DFT results

VMn2NiO6 (P1, No. 1) was studied in the learned potential PET-OMATPES, at its own relaxed structure and not DFT's, where its volume in a learned potential, at its own relaxed structure equals 9.92 Å³ per atom, its formation energy in a learned potential, at its own relaxed structures equals -2.042 eV per atom and its energy above rivals in a learned potential, at its own relaxed structures equals 33 meV per atom.